Simulation summary

At the ωB97M-V//ωB97X-D3(BJ) level, the gas-phase dissociative ionization e⁻ + Mo(NtBu)2F2 → Mo(NtBu)F2⁺ + NtBu + 2 e⁻ (remark: not checked against measurements; the double hybrid and the other functionals disagree) shows an Eth (thermochemical, 0 K) of 12.27 eV.

At the B2GP-PLYP-D3(BJ)//ωB97X-D3(BJ) level, the gas-phase dissociative electron attachment e⁻ + Si(NH2)(NMe2) → Si(NMe2) + NH2⁻ (remark: not checked against measurements) shows an Eth (thermochemical, 0 K) of 3.50 eV.

At the PBE0-D3(BJ)//ωB97X-D3(BJ) level, the gas-phase dissociative ionization e⁻ + Htriaz → (CH3)2CHNHNNC(CH3)2⁺ + H + 2 e⁻ (parent molecule: 1,3-diisopropyltriazene) shows an Eth (thermochemical, 0 K) of 9.15 eV.

According to r2SCAN-D4//ωB97X-D3(BJ), the gas-phase dissociative electron attachment e⁻ + CoCp2 → CoCp + Cp⁻ (remark: not checked against measurements; a ground state's spin is unsure) has an Eth (thermochemical, 0 K) of 2.29 eV.

At the r2SCAN-D4//ωB97X-D3(BJ) level, dissociative electron capture by gaseous CF₂Cl to give CFCl⁻ and atomic fluorine (remark: not checked against measurements) shows an Eth (thermochemical, 0 K) of 3.00 eV.

According to r2SCAN-D4//ωB97X-D3(BJ), the gas-phase dissociative electron attachment e⁻ + SiClBr2I → SiClBr2 + I⁻ (remark: not checked against measurements) has an Eth (thermochemical, 0 K) of -0.14 eV.

At the B2GP-PLYP-D3(BJ)//ωB97X-D3(BJ) level, the gas-phase ion-pair formation e⁻ + GeH2F2 → GeHF2⁺ + H⁻ + e⁻ (remark: not checked against measurements) shows an Eth (thermochemical, 0 K) of 11.93 eV.

At the r2SCAN-D4//ωB97X-D3(BJ) level, the gas-phase ion-pair formation e⁻ + BMe2(NMe3) → BMe(NMe3)⁺ + CH3⁻ + e⁻ (remark: not checked against measurements) shows an Eth (thermochemical, 0 K) of 8.88 eV.

At the PBE0-D3(BJ)//ωB97X-D3(BJ) level, the dipolar dissociation (DD) channel e⁻ + GeF₂(OH)₂ → [OH]⁻ + [GeF₂(OH)]⁺ + e⁻ (gas phase) (remark: not checked against measurements) shows an Eth (thermochemical, 0 K) of 11.95 eV.

At the CCSD(T)//ωB97X-D3(BJ) level, the gas-phase dissociative ionization e⁻ + CF3CH=CHCF3 → CF3CHCH⁺ + CF3 + 2 e⁻ (parent molecule: (E)-1,1,1,4,4,4-hexafluoro-2-butene) shows an Eth (thermochemical, 0 K) of 13.98 eV.

At the PBE0-D3(BJ)//ωB97X-D3(BJ) level, the gas-phase dissociative electron attachment e⁻ + SbH2I → SbHI⁻ + H (remark: not checked against measurements) shows an Eth (thermochemical, 0 K) of 0.84 eV.

According to CCSD(T)//ωB97X-D3(BJ), the gas-phase dissociative electron attachment e⁻ + SiF3(NMe2) → SiF2(NMe2)⁻ + F (remark: not checked against measurements) has an Eth (thermochemical, 0 K) of 5.27 eV.

At the r2SCAN-D4//ωB97X-D3(BJ) level, the gas-phase dissociative ionization e⁻ + SnH2(iPr) → SnH2 + iPr⁺ + 2 e⁻ (remark: not checked against measurements) shows an Eth (thermochemical, 0 K) of 8.76 eV.

According to B2GP-PLYP-D3(BJ)//ωB97X-D3(BJ), dissociative electron capture by gaseous SnH₂(CF₃) to form the SnH₂⁻ anion and neutral CF₃ (remark: not checked against measurements) has an Eth (thermochemical, 0 K) of 0.48 eV.

At the B2GP-PLYP-D3(BJ)//ωB97X-D3(BJ) level, the electron-impact fragmentation of CHBrI gas into the cation CHBr⁺ and the atomic anion I⁻ (remark: not checked against measurements) shows an Eth (thermochemical, 0 K) of 8.39 eV.

According to CCSD(T)//ωB97X-D3(BJ), the ionizing collision of an electron with a free CF₂Cl molecule producing CF₂ + Cl⁺ + 2e (remark: not checked against measurements) has an Eth (thermochemical, 0 K) of 14.88 eV.

According to CCSD(T)//ωB97X-D3(BJ), the gas-phase dissociative ionization e⁻ + PhNHMe → Ph⁺ + NHMe + 2 e⁻ (parent molecule: N-methylaniline) has an Eth (thermochemical, 0 K) of 12.50 eV.

At the r2SCAN-D4//ωB97X-D3(BJ) level, the gas-phase dissociative ionization e⁻ + AlMe(NiPr2) → Al(NiPr2) + CH3⁺ + 2 e⁻ (remark: not checked against measurements) shows an Eth (thermochemical, 0 K) of 11.89 eV.

According to PBE0-D3(BJ)//ωB97X-D3(BJ), the gas-phase dissociative ionization e⁻ + NMe2 → MeN=CH2 + H⁺ + 2 e⁻ (parent molecule: dimethylaminyl radical) (remark: not checked against measurements) has an Eth (thermochemical, 0 K) of 15.20 eV.

According to ωB97M-V//ωB97X-D3(BJ), the gas-phase dissociative ionization e⁻ + AlMe3(NHMe2) → AlMe2(NHMe2) + CH3⁺ + 2 e⁻ (remark: not checked against measurements) has an Eth (thermochemical, 0 K) of 13.56 eV.

According to ωB97M-V//ωB97X-D3(BJ), the gas-phase ion-pair formation e⁻ + MoMeCl → MoCl⁺ + CH3⁻ + e⁻ (remark: not checked against measurements) has an Eth (thermochemical, 0 K) of 10.26 eV.

According to PBE0-D3(BJ)//ωB97X-D3(BJ), the ionizing collision of an electron with a free WCl₅(NH₂) molecule producing WCl₄(NH₂) + Cl⁺ + 2e (remark: not checked against measurements) has an Eth (thermochemical, 0 K) of 14.92 eV.

At the PBE0-D3(BJ)//ωB97X-D3(BJ) level, the gas-phase dissociative ionization e⁻ + SiMe3(NHSiMe3) → SiMe2(NHSiMe3) + CH3⁺ + 2 e⁻ (remark: not checked against measurements) shows an Eth (thermochemical, 0 K) of 13.77 eV.

According to r2SCAN-D4//ωB97X-D3(BJ), the gas-phase dissociative ionization e⁻ + Ti(NH2)(NMe2)2 → Ti(NH2)(NMe2)⁺ + NMe2 + 2 e⁻ (remark: not checked against measurements) has an Eth (thermochemical, 0 K) of 9.49 eV.